Simulation summary

Compound & Space group & Case & Theory & Impurity formation energy for a Fermi level at the center of the band gap [eV] \\
\hline
ZnAlON & Pca21 & Be on Al's site & the study of a defect (r²SCAN, against HSE06's band edges, with one trapped carrier's self-interaction removed) & 2.19 \\
LiGaTi$_{2}$N$_{4}$ & No. 82 & Al$_\text{Ti}$ & the study of a defect (r²SCAN, against HSE06's band edges) & 0.86 \\
Mg$_{2}$ZnTe$_{3}$ & No. 58 & Li$_\text{Mg}$ & the study of a defect (r²SCAN+rVV10, against HSE06's band edges, with one trapped carrier's self-interaction removed) & 0.02 \\
KTaSi$_{2}$O$_{7}$ & No. 127 & B$_\text{Si}$ & the study of a defect (r²SCAN, against HSE06's band edges, with one trapped carrier's self-interaction removed) & 0.46 \\